Simulation summary

vdW-DF3-opt1 gives a slab model of the (11-20) surface of MgZnIn (slab thickness of about 9 Å) (remark: doubtful) a N(E) within ~0.2 eV of E$_{F}$ of 0.489 states/eV per atom. hybrid DFT (HSE06) predicts that Zr$_{5}$Fe$_{4}$Rh(110) surface in No. 123 (4.5 Å thick film) has a N(E) within ~0.2 eV of E$_{F}$ of 0.488 states/eV per atom, an electron spin polarization in an energy window around E$_{F}$ of -12.37 % and a maximum atom-resolved spin moment of 2.929 μ_B.